DFT results

formula & symmetry & system & functional & remark & result \\
\hline
I substituting for one Si atom in the top layer of the Ni/Si-terminated NiSi(010) surface & - & axes b < a < c, I relaxes off the site & BEEF-vdW on rescaled rev-vdW-DF2 geometries & the same calculation in rev-vdW-DF2 missed its lab check on pure metals & I_Si defect formation energy with chemical potentials fixed by gas-phase HI minus ½ H$_2$ for I and the elemental solid for Si -1.12 eV; solute segregation energy (zero at the corresponding site 5.0 Å deep, negative where this site is more stable) -4.79 eV \\
W_4/ML-WSe$_2$ (ML = monolayer) & - & lowest form found, unreacted with the surface & HSE06+D3(BJ)//r2SCAN+rVV10 & the same calculation in r2SCAN+rVV10 missed its lab check; the program warned about an electronic state & average binding energy per atom of the supported cluster, free-atom reference (positive = bound) 4.15 eV \\
gas-phase dissociative electron attachment e⁻ + MoOCl(OiPr) → MoOCl + OiPr⁻ & - & - & PBE0-D3(BJ)//ωB97X-D3(BJ) & not checked against measurements & thermochemical threshold at 0 K 2.46 eV \\
OH-terminated amorphous SiO$_2$ (4.1 OH nm⁻²) & - & reaction O-H* + Ru(tmm)(CO)3 → O-Ru(CO)3(tmm·H)* (Ru(tmm)(CO)3 = tricarbonyl(trimethylenemethane)ruthenium) at a full inhibitor layer of trimethoxy(phenyl)silane (bound by SiPh(OMe)3 + H* → SiC8H11O2* + CH4O; 2.1 per nm²), 1.45 nm² cell & rev-vdW-DF2//r2SCAN+rVV10 & not checked against measurements; one patch of a glass that a learned potential made; the slab has a lower form & transition-state energy relative to the separated reactants 1.27 eV; surface reaction barrier starting from the adsorbed state 1.85 eV; change in transition-state energy due to the inhibitor (inhibited − uninhibited, most favorable site on each) 1.03 eV; final-state energy with products adsorbed, relative to reactants at infinite separation 0.29 eV \\
Ti$_2$N & P4$_2$/mnm, no. 136 & interstitial hydrogen diffusion & PBEsol on rescaled r2SCAN geometries & not checked against measurements & classical migration barrier in the [001] direction (no zero-point correction) 0.07 eV; ZPE-corrected migration barrier in the [001] direction (ZPE from r2SCAN) 0.01 eV \\
unsupported (111) nanosheet comprising 5 cationic layers of m-HfO$_2$ (P21/c) & - & with 4 × (O added as a peroxide) on each face per 49 Å² cell & r2SCAN+rVV10 & not checked against measurements; the k-mesh can miss a band edge & electron affinity measured from the bulk E$_C$ to the mean of the two surface vacuum levels 3.91 eV \\
InGaZnO$_4$ (amorphous) & - & O atom (bonded to 2 In and 1 Ga; 2.60 Å from the defect) at an O vacancy holding one H (charge -1; as H on metal; the missing O was bonded to 3 In and 1 Zn; nearest metals In at 2.1 Å, Zn at 2.3 Å, In at 2.5 Å, In at 2.8 Å and Ga at 3.0 Å) & HSE06 on r2SCAN geometries & such values missed their lab check; a learned potential made the glass; it may ionize in a larger cell; metals trap two of the electrons, and in HSE06 such forms are almost never as stable as charge +1; includes a lasting rearrangement of the glass & ¹⁷O C_Q 6.37 MHz \\
one titanium atom incorporated on the iridium sublattice of IrSi at 0.8 Å below the silicon-terminated (011) face & - & axes b < a < c & rev-vdW-DF2 & this method missed its lab check on pure metals & ΔE$_{sub}$ (Ti from Ti(s), Ir to Ir(s)) -0.03 eV; solute segregation energy (zero at the corresponding site 3.5 Å deep, negative where this site is more stable) 0.13 eV \\
wurtzite GaN & P6$_3$mc, no. 186 & complex formed by a gallium vacancy defect and gallium-site manganese, net spin 2 μB at charge -1 and 3 μB at charge -2 & DD-r2SCAN + one-dimensional multiphonon theory with HSE06 coupling & the spin is unsure; may be a broken-symmetry spin state; from an extrapolated curve; other routes probably dominate; such values missed their lab check badly, and real capture can be far faster & electron-capture cross section of the -1 charge state at room temperature, direct multiphonon process 2.2e-22 cm² \\
the gas-phase dissociation MoCp(NH2) → MoCp + NH2 & - & - & PBE0-D3(BJ)//ωB97X-D3(BJ) & not checked against measurements & energy required to break the bond at T = 0 K 4.17 eV \\
Ga silicate Ga-O bond cleavage by HCl (Ga(OH)$_2$(H$_2$O)-OSi(OH)$_3$ cluster, water as solvent) & - & 3 further explicit waters, etchant at 1 mol/L, its parts already together, a path on which the metal first binds the new group & ωB97M-V/C-PCM//B3LYP-D4 & this method missed its lab check; the change with temperature is unreliable; the metal has fewer neighbors than in many solids, so may react far more easily than its film; the metal may hold too few waters; ωB97M-V's barriers on metals are below measured ones; forms with a further bridge, which can be much lower, were left out & log10 of the pseudo-first-order Eyring rate constant per bond in s⁻¹ at 80 °C and 1 mol/L preassociated etchant 8.5 \\
H*-assisted removal of one ligand from Mo(acac)2* as Hacac* to leave Mo(acac)* on Mo(321) & - & Hacac: acetylacetone (enol), acac: acetylacetonate & rev-vdW-DF2 & a much lower path may exist; DFT didn't follow the whole path & molybdenum-oxygen distance in the activated complex (bond being broken) 2.92 Å; d(O–H) at the transition state for the incipient bond 1.25 Å; magnitude of the imaginary frequency at the transition state in the rigid-slab approximation 1219 cm^-1; net Bader charge on the adsorbate in the activated complex -2.34 e; zero-point energy correction to the forward activation energy -0.09 eV \\
Si-N bond breaking by OH⁻(aq) in SiBN modeled as a Si(OH)$_3$-NHBH$_2$ cluster & - & 3 further explicit waters, etchant at 1 mol/L, associative path & PBE0-D3(BJ)/SMD//B3LYP-D4 & this method missed its lab check; the change with temperature is unreliable; ωB97M-V's Si-N barriers are far below those from measured etch rates & log10 of the reaction rate per bond in 1/s from the Eyring equation at 80 °C with 1 M etchant 1.7 \\
c-CH(CH$_3$)CH$_2$CH$_2$CH$_2$CH$_2$/Pt(111) & - & - & optB88-vdW//rev-vdW-DF2 & the same calculation in rev-vdW-DF2 missed its lab check & energy of adsorption (negative = exothermic) -0.89 eV; formation energy w.r.t. CH$_4$(g) + H$_2$(g) 3.14 eV \\
SiH2Cl adsorbed on Si-terminated C54-TiSi2(111) precovered with 4.4 CH3CH(CH3)O per nm² & - & 1.36 nm² cell & RPBE//rev-vdW-DF2 & the same calculation in rev-vdW-DF2 missed its lab check on clean surfaces; the surface itself rearranges; the layer has a lower arrangement that the search missed; the search may have missed a lower arrangement of the layer & E$_f$ [SiH$_4$(g)/HCl(g)/H$_2$(g) reference] 1.16 eV; change in E$_{ads}$ with respect to the pristine surface (positive = less strongly bound) 1.84 eV \\
SiH3OC(CH3)(CHC(CH3)(O)) adsorbed on Ru/Si-terminated CsCl-type RuSi(110) & - & - & RPBE//rev-vdW-DF2 & the same calculation in rev-vdW-DF2 missed its lab check; a lower, chelated state may have been missed & energy of adsorption (negative = exothermic) -0.24 eV; formation energy relative to CH$_4$(g), H$_2$O(g), SiH$_4$(g) and H$_2$(g) 5.97 eV \\
HfSiO$_4$ & I4$_1$/amd, no. 141 & molybdenum at an interstitial site & DFT-HSE06 & a lower state may be missing; this method missed its lab check & most positive stable charge state 6 e; lowest stable defect charge state -4 e \\
Cl atom transfer from adsorbed SiCl$_3$N(CH$_3$)$_2$ to the Si-terminated CoSi$_2$(111) surface, leaving SiCl$_2$N(CH$_3$)$_2$* & - & - & RPBE//rev-vdW-DF2 & not checked against measurements & reaction energy at infinite separation of the adsorbed species -0.58 eV \\
amorphous In-Ga-Zn oxide (In:Ga:Zn = 10:1:1) & - & In atom (bonded to 6 O; 3.97 Å from the defect) at interstitial H (charge -1; as a hydroxyl; nearest metals In at 2.4 Å, In at 2.5 Å, In at 2.6 Å, In at 2.9 Å and In at 3.1 Å) & HSE06 on r2SCAN geometries & such values missed their lab check, which had only other elements; a learned potential made the glass; it may ionize in a larger cell; metals trap two of the electrons, and in HSE06 such forms are almost never as stable as charge +1 & quadrupole coupling constant C_Q of ¹¹⁵In -183 MHz \\
an isolated pair of neutral Si and Mo atoms & - & lowest electronic state found, relative to the separate atoms & scalar-relativistic CCSD(T) & not checked against measurements & E$_{int}$ at R = 0.6 Å 637.8 eV; E$_{int}$ at R = 0.7 Å 391.8 eV; E$_{int}$ at R = 0.8 Å 252.0 eV; E$_{int}$ at R = 0.9 Å 163.4 eV; E$_{int}$ at R = 1 Å 104.8 eV; E$_{int}$ at R = 1.1 Å 66.99 eV \\
initially clean MgO(100) with 5.7 adsorbed HCl molecules per nm² & - & removal of one surface atom as MgCl2(g), 1.41 nm² cell & rev-vdW-DF2//r2SCAN+rVV10 & not checked against measurements; a rebuilt layer, which a real surface needn't reach; an upper bound & minimum removal energy over the sites sampled, any ligands coming from the surface 2.69 eV \\
CHC on O/Rh(111) at an O precoverage of 7.9 atoms/nm² & - & 1.01 nm² cell & optB88-vdW//rev-vdW-DF2 & the same calculation in rev-vdW-DF2 missed its lab check on clean surfaces; the layer rearranges into a higher form than its reference, and a lower one may exist; the search may have missed a lower arrangement of the layer & formation energy w.r.t. CH$_4$(g) + H$_2$(g) 3.90 eV; change in E$_{ads}$ with respect to the pristine surface (positive = less strongly bound) 1.33 eV \\
wurtzite AlN with La on 8.33% of the cation sites & - & (0001) film at 0% biaxial strain, one quasi-random Al44La4N48 cell & r2SCAN+rVV10 & this method missed its lab check & thickness-extensional coupling factor squared, k_t² 6.3 % \\
gaseous Sb(OEt)3 & - & name: triethoxoantimony & ωB97X-D3(BJ) & - & shortest center-to-ligand Sb-O distance 1.931 Å; max. central atom-ligand distance d(Sb-O) 1.955 Å; smallest ∠(O–Sb–O) 93 °; largest O–Sb–O bond angle 101 ° \\